DFT results

According to r2SCAN on r2SCAN+rVV10 geometries, a C atom (bonded to O and 3 C; C-O 1.41 Å, C-C 1.53 to 1.54 Å) of gaseous bis(1-dimethylamino-2-methyl-2-propoxo)germanium (Ge(dmamp)2) (free molecule) has a Bader charge of C (ground state) of 0.63 e and a Bader charge of C (with the core hole, counting its charge) of -0.46 e.
According to r2SCAN on r2SCAN+rVV10 geometries, a C atom (bonded to 2 H, O and C) of intact adsorbed EtOH on clean NiSi(010) (Pnma setting, b the shortest axis) (θ = 0.89 nm⁻²) (remark: the thin slab distorts; the surface is metastable, as it has a lower form) has a Bader charge of C (ground state) of 0.38 e, a Bader charge of C (with the core hole, counting its charge) of -0.66 e and an adsorbate's gain of Bader electrons with the core hole (which overstates the charge transfer) of 0.47.
At the r2SCAN on r2SCAN+rVV10 geometries level, a C atom (bonded to 3 C, and to Ru of the surface) of intact adsorbed benzaldehyde on clean Ru(0001) (θ = 0.99 nm⁻²) shows a Bader charge of C (ground state) of -0.10 e, a Bader charge of C (with the core hole, counting its charge) of -1.18 e and an adsorbate's gain of Bader electrons with the core hole (which overstates the charge transfer) of 0.86.
At the r2SCAN on r2SCAN+rVV10 geometries level, a C atom (bonded to 3 H and C; one of 4 alike) of gaseous bis(acetylacetonato)nickel (Ni(acac)2) (free molecule) shows a Bader charge of C (ground state) of 0.03 e and a Bader charge of C (with the core hole, counting its charge) of -1.11 e.
At the r2SCAN on r2SCAN+rVV10 geometries level, a C atom (bonded to 3 H and C; one of 4 alike) of intact adsorbed Hf(OEt)4 on hydroxylated alpha-phase Al2O3 (0001) with 15.3 × 10¹⁴ bridging OH groups per cm² (θ = 0.73 nm⁻²) shows a Bader charge of C (ground state) of -0.02 e, a Bader charge of C (with the core hole, counting its charge) of -1.11 e, an adsorbate's gain of Bader electrons with the core hole (which overstates the charge transfer) of 0.07 and a range of the initial-state C 1s shifts over the like atoms (highest less lowest) of 0.21 eV.
According to DFT (r2SCAN), the fluorine–phosphorus complex (F(C)–P(Si)) in 4H-silicon carbide (4H polytype, charge 0, on the Si site with 4 C at 1.89 to 1.90 Å and the C site with 4 Si at 1.89 Å) has a Bader charge of C (one atom 2.9 Å from the defect's centre) of -2.64 e, a Bader charge of C (mean over 2 atoms 3.0 Å from the defect's centre) of -2.75 e, a Bader charge of C (one atom 3.2 Å from the defect's centre) of -2.64 e, a Bader charge of Si (one atom 3.5 Å from the defect's centre) of 2.72 e, a Bader charge of C (one atom 3.7 Å from the defect's centre) of -2.75 e and a Bader charge of C (one atom 3.8 Å from the defect's centre) of -2.73 e.
According to r2SCAN on r2SCAN+rVV10 geometries, a C atom (bonded to 3 H and Al; one of 2 alike) of intact adsorbed AlMe2Cl on α-cristobalite SiO2(101) with a surface Si–CH3 density of 4.9 nm⁻² (θ = 0.61 nm⁻²) has a Bader charge of C (ground state) of -0.69 e, a Bader charge of C (with the core hole, counting its charge) of -1.38 e and an adsorbate's gain of Bader electrons with the core hole (which overstates the charge transfer) of 0.08.
According to r2SCAN on r2SCAN+rVV10 geometries, a C atom (in C11H13Hf; bonded to H, 2 C and Hf; one of 10 alike) of reacted HfCp2Me2 (split into C11H13ClHf (with Cl from the slab, with no bond to the surface) and CH3 (on Si)) on silicon (100) surface in the 2×1 reconstruction with one chlorine atom bonded to each dimer atom (θ = 0.85 nm⁻²) (remark: other products may be lower) has a Bader charge of C (ground state) of -0.22 e, a Bader charge of C (with the core hole, counting its charge) of -1.28 e, an adsorbate's gain of Bader electrons with the core hole (which overstates the charge transfer) of 0.12 and a range of the initial-state C 1s shifts over the like atoms (highest less lowest) of 0.22 eV.
At the r2SCAN on r2SCAN+rVV10 geometries level, a C atom (in C4H10Al; bonded to 3 H and C; 3.9 Å above the adsorbate-free surface's top heavy atom) of reacted AlEt3 (split into C4H10Al (on Mo) and C2H5 (on Mo)) on clean Mo(110) (θ = 0.89 nm⁻²) (remark: other products may be lower) shows a Bader charge of C (ground state) of 0.00 e, a Bader charge of C (with the core hole, counting its charge) of -1.08 e and an adsorbate's gain of Bader electrons with the core hole (which overstates the charge transfer) of 0.57.
At the r2SCAN on r2SCAN+rVV10 geometries level, a C atom (in C5H9O2; bonded to 3 H and C; one of 3 alike) of reacted tBuCOOH (split into C5H9O2 (on Ti) and H (on Ti)) on pristine TiN (100) facet (θ = 0.86 nm⁻²) (remark: other products may be lower) shows a Bader charge of C (ground state) of -0.05 e and a range of the initial-state C 1s shifts over the like atoms (highest less lowest) of 0.26 eV.
At the r2SCAN on r2SCAN+rVV10 geometries level, a C atom (bonded to 3 H and C; one of 8 alike) of intact adsorbed Ti(OiPr)4 on NH2/NH-terminated β-Si3N4(0001) with 6.0 NH2 nm⁻² and 6.0 NH nm⁻² (θ = 0.67 nm⁻²) shows a Bader charge of C (ground state) of -0.02 e, a Bader charge of C (with the core hole, counting its charge) of -1.10 e, an adsorbate's gain of Bader electrons with the core hole (which overstates the charge transfer) of 0.08 and a range of the initial-state C 1s shifts over the like atoms (highest less lowest) of 0.43 eV.
According to r2SCAN on r2SCAN+rVV10 geometries, a C atom (in C5H9O2; bonded to 2 O and C) of reacted tBuCOOH (split into C5H9O2 (on Hf) and H (on O)) on hydroxylated m-HfO2(-111) with terminal and bridging OH coverages of 2.3 and 2.3 nm⁻² (θ = 0.76 nm⁻²) (remark: other products may be lower) has a Bader charge of C (ground state) of 1.62 e.
According to r2SCAN on r2SCAN+rVV10 geometries, a C atom (in C4H10Al; bonded to 3 H and C; one of 2 alike) of reacted AlEt3 (split into C4H10Al (on Co) and C2H5 (on Co)) on clean Co(0001) (θ = 1.19 nm⁻²) (remark: other products may be lower) has a Bader charge of C (ground state) of 0.00 e, a Bader charge of C (with the core hole, counting its charge) of -1.09 e, an adsorbate's gain of Bader electrons with the core hole (which overstates the charge transfer) of 0.52 and a range of the initial-state C 1s shifts over the like atoms (highest less lowest) of 0.31 eV.
According to r2SCAN on r2SCAN+rVV10 geometries, a C atom (bonded to H and 2 C) of intact adsorbed hexafluoroacetylacetone (enol) on a-InGaZnO4 (6.9 OH/nm²) (θ = 0.86 nm⁻²) (remark: one small patch, and a learned potential made the glass; the surface is metastable, as it has a lower form; at best metastable, as a reacted form is lower; a bond of the surface opens) has a Bader charge of C (ground state) of 0.11 e, a Bader charge of C (with the core hole, counting its charge) of -1.19 e and an adsorbate's gain of Bader electrons with the core hole (which overstates the charge transfer) of 0.20.
At the r2SCAN on r2SCAN+rVV10 geometries level, a C atom (bonded to H, O and 2 C) of intact adsorbed iPrOH on clean CoSi2(111) with the surface stacking sequence Si/Co/Si (θ = 0.91 nm⁻²) shows a Bader charge of C (ground state) of 0.40 e, a Bader charge of C (with the core hole, counting its charge) of -0.67 e and an adsorbate's gain of Bader electrons with the core hole (which overstates the charge transfer) of 0.48.
At the r2SCAN on r2SCAN+rVV10 geometries level, a C atom (bonded to 3 H and C) of intact adsorbed acetic acid on clean Ir(111) (θ = 0.98 nm⁻²) shows a Bader charge of C (ground state) of 0.01 e.
According to r2SCAN on r2SCAN+rVV10 geometries, a C atom (bonded to H and 2 C; one of 2 alike) of intact adsorbed NiCp2 on pristine RuAl (110) facet (θ = 1.00 nm⁻²) (remark: partly dissociated, with a bond stretched by over 18%) has a Bader charge of C (ground state) of -0.19 e, a Bader charge of C (with the core hole, counting its charge) of -1.29 e and an adsorbate's gain of Bader electrons with the core hole (which overstates the charge transfer) of 0.78.
At the r2SCAN on r2SCAN+rVV10 geometries level, a C atom (in C3H10NSi; bonded to 3 H and Si; one of 2 alike) of reacted SiMe3(NHSiMe3) (split into C3H10NSi (on Ta) and C3H9Si (on Ta)) on distorted form of the adsorbate-free c-TaN(100) surface (θ = 0.65 nm⁻²) (remark: the thin slab distorts; the surface is metastable, as it has a lower form; other products may be lower) shows a Bader charge of C (ground state) of -0.72 e and a range of the initial-state C 1s shifts over the like atoms (highest less lowest) of 0.05 eV.
At the r2SCAN on r2SCAN+rVV10 geometries level, a C atom (in C8H10O2Ru; bonded to 3 C and Ru; one of 2 alike) of the adsorbed product of the step Ru(dmbd)(CO)3 → Ru(dmbd)(CO)2* + CO* (dmbd = 2,3-dimethylbutadiene) on bare W(110) (coverage 0.88 per nm²) (remark: the product may have lower forms) shows a Bader charge of C (ground state) of -0.13 e.
At the r2SCAN on r2SCAN+rVV10 geometries level, a C atom (bonded to 3 H and Si; one of 2 alike) of intact adsorbed SiMe2(NMe2)2 on hydroxylated monoclinic ZrO2 (-111) facet with 4.5 μ-OH groups per nm² (θ = 0.75 nm⁻²) (remark: a bond of the surface opens) shows a Bader charge of C (ground state) of -0.69 e, a Bader charge of C (with the core hole, counting its charge) of -1.39 e, an adsorbate's gain of Bader electrons with the core hole (which overstates the charge transfer) of 0.12 and a range of the initial-state C 1s shifts over the like atoms (highest less lowest) of 0.09 eV.
At the r2SCAN on r2SCAN+rVV10 geometries level, a C atom (bonded to 3 H and Al, and to Ti of the surface; one of 2 alike) of intact adsorbed AlMe2(OiPr) on bare, unpassivated (001) surface of the C54 polymorph of TiSi2 (θ = 0.64 nm⁻²) (remark: the thin slab distorts; the surface is metastable, as it has a lower form; a bond of the surface opens) shows a Bader charge of C (ground state) of -0.65 e, a Bader charge of C (with the core hole, counting its charge) of -1.34 e, an adsorbate's gain of Bader electrons with the core hole (which overstates the charge transfer) of 0.44 and a range of the initial-state C 1s shifts over the like atoms (highest less lowest) of 0.24 eV.